First-principles data

Formula	Symmetry	Case	Functional	Remark	Result
SiO2 in a low-density amorphous state	-	reaction Si-O + NH3 → Si-NH2 + H-O of one molecule with one Si-O bond, one representative site, d(Si–O) = 1.63 Å, ∠Si–O–Si = 136°, attacked Si bound to 4 O, leaving O to 2 Si	PBE0-D3(BJ) on r²SCAN+rVV10 geometries	the same calculation in r2SCAN+rVV10 missed its lab check on reaction energies; the glass is a bond-switching model	energy of reaction from the separated gas molecule and glass, negative when energetically favored 0.85 eV
fluorinated α-Al2O3(0001), with 10.2 F per nm²	-	reaction Al* + F* + CH3OH(g) → Al(OCH3)* + HF(g) at a top Al atom (originally bonded to 3 F and 3 O), in a rebuilt form of the surface, 1.37 nm² cell	r²SCAN+rVV10	not checked against measurements; the surface has many rebuilt forms, and lower ones may exist	reaction energy of ligand uptake -0.50 eV
Cu(hfac)(cod) adsorbed on Al-terminated θ-CuAl2(001) precovered with 3.8 CH3 per nm²	-	1.83 nm² cell, cod: 1,5-cyclooctadiene, hfac: hexafluoroacetylacetonate	rev-vdW-DF2	this method missed its lab check on clean surfaces; the surface itself rearranges; a bond is so stretched that an adsorbate may be little more than its pieces; an adsorbed state may be short-lived; it may split as it lands; the search may have missed a lower arrangement of the layer	adsorption energy E_ads (negative = bound) -3.36 eV
oxygen vacancy near the a-HfO2/a-SiO2 interface (model 2)	-	2.6 Å into the amorphous HfO2 from interface 1, total charge 0, reaction: the O vacancy + H2 → 2 H on its cations	r²SCAN + transition-state theory with a kT/h prefactor	one path at one site in one model; the products have a lower arrangement; not checked against measurements	log10 k_−1 (k_−1 in s⁻¹, reverse step, ZPE-corrected) at 125 °C -18.0; log10 k_−1 (k_−1 in s⁻¹, reverse step, ZPE-corrected) at 400 °C -5.1
alpha-gallium nitride	-	defect pair of Li on the Ga site and Mg on the Ga site, overall spin moment 1 μB when the defect charge is 0, 2 μB when it is -1, metastable arrangement when it is 0	HSE	may be a broken-symmetry spin state; such values missed their lab check	effective mode energy in charge state 0, one-dimensional 0/-1 configuration coordinate 33 meV; Franck–Condon shift dFC in charge state -1, from the geometry of charge state 0 0.64 eV; S (q = -1, from the q = 0 geometry) 14; effective mode energy in charge state -1, one-dimensional 0/-1 configuration coordinate 41 meV
ordered In0.5Al0.5P	P-4m2, tetragonal	Ca on the Al site	r²SCAN	-	Bader charge of the Ca atom in charge state -1 1.43 e
decomposition of CH3NH2* into CH2NH2* and H* over the Mo/Si-terminated (110) facet of MoSi2 in its tetragonal phase	-	-	optB88-vdW//rev-vdW-DF2	the same calculation in rev-vdW-DF2 missed its lab check	forward barrier Ea,fwd, referenced to the adsorbed reactant 1.54 eV; transition-state energy referenced to the vapor-phase reactant 0.17 eV
SiH3I adsorbed on the Co/Si-terminated CoSi2(110) surface	-	-	detailed balance with unit sticking on RPBE//rev-vdW-DF2	the same calculation in rev-vdW-DF2 missed its lab check on binding energies	log10 k_des (s⁻¹) at 200 °C 11.2; log10 k_des (s⁻¹) at 300 °C 12.1; log10 k_des (s⁻¹) at 400 °C 12.7
a-GaZnO (Ga:Zn = 5:1)	-	Ga atom (bonded to 4 O; 3.96 Å from the defect) at interstitial H (charge -1; as H on metal; nearest metals Ga at 1.7 Å, Zn at 1.7 Å, Ga at 3.0 Å, Ga at 3.1 Å and Ga at 3.2 Å)	r²SCAN	such values missed their lab check; a learned potential made the glass; usually not the lowest form at this charge; includes a lasting rearrangement of the glass	⁷¹Ga quadrupole coupling constant (C_Q) 15.6 MHz; ηQ 0.86
S replacing Al at the θ-CuAl2(001)/WC-type TaN(0001) coincidence interface (Al-terminated CuAl2, Ta-terminated TaN)	-	solute coverage 1 atom per 1.08 nm², 3:15 coincidence cell, 15° rotation, TaN strained 0.1% and -3.7%	r²SCAN	not checked against measurements; an idealized interface, with no sites tried inside the TaN; the host has moments that may be an artifact; the conductor would break within itself first; the fracture surfaces are metastable	ΔE_seg (substitutional site in bulk CuAl2 → TaN fracture surface, < 0 if bound) -4.22 eV
reaction Ir(C2H4)2(Cp)* → Ir(C2H4)(Cp)* + C2H4* on Ir(111) precovered with 5.0 O per nm²	-	slab area 1.61 × 10⁻¹⁴ cm² per cell	rev-vdW-DF2	-	length of the breaking Ir-C bond in the transition state 3.36 angstrom; magnitude of the imaginary frequency at the transition state in the rigid-slab approximation 43 cm⁻¹; net Bader charge of the adsorbate at the transition state 0.16 e; ZPE correction to the forward barrier -0.14 eV
monoclinic zirconia	-	Mn on the Zr site, N↑ − N↓ equivalent to 4 μB at q = +1 and 3 μB at q = 0	r²SCAN	the spin is unsure; the host also self-traps holes; such energies were too low in their lab check	vertical photoionization energy for hole emission from charge state +1 0.83 eV
β-silicon nitride	-	defect pair of Ge on the Si site and Hf on the Si site, overall spin moment 1 μB when the defect charge is -1, 0 μB when it is -2, metastable arrangement when it is -1	r²SCAN	it has rearranged away from the named sites; one charge is never the lowest (negative U); this method missed its lab check	ε(-/2-) − Ev 2.30 eV; Ec − ε(-/2-) 2.69 eV
hydroxylated MgO(111), with 13.1 bridging OH per nm², after replacing 6.6 OH per nm² by Br	-	0.92 nm² cell	rev-vdW-DF2//r²SCAN+rVV10	a rebuilt layer, which a real surface needn't reach	ΔE_vac vs. the unmodified surface (referenced to the potential deep in the slab) 4.29 eV
3C-SiC (F-43m) containing 1.5×10²¹ cm⁻³ of substitutional Mn_Si (3.12% of the Si sublattice)	-	without spin-orbit coupling, periodic arrangement of neutral dopant atoms, undoped bulk r2SCAN cell dimensions	HSE06 on r²SCAN geometries	not checked against measurements	calculated mean energy of the second-lowest majority-spin Mn d level in the gap above the valence band edge 1.86 eV; calculated bottom of the second-lowest majority-spin Mn d level in the gap (above the valence band edge) 1.86 eV; calculated top of the second-lowest majority-spin Mn d level in the gap (above the valence band edge) 1.86 eV; occupation of the second-lowest majority-spin Mn d level in the band gap 0.0 %; share on Mn of the second-lowest majority-spin Mn d level in the gap 38 %
amorphous oxide with a metal composition of In:Ga:Zn = 10:1:1	-	O atom (bonded to 2 In, 1 Ga and 1 Zn; 3.33 Å from the defect) at an O vacancy (charge 0; the missing O was bonded to 2 Ga and 1 Zn; nearest metals Ga at 1.5 Å, Ga at 1.7 Å, Zn at 2.1 Å, Ga at 3.2 Å and In at 3.5 Å)	r²SCAN	such values missed their lab check; a learned potential made the glass; it may ionize in a larger cell	¹⁷O quadrupolar coupling constant C_Q 3.98 MHz; ηQ 0.75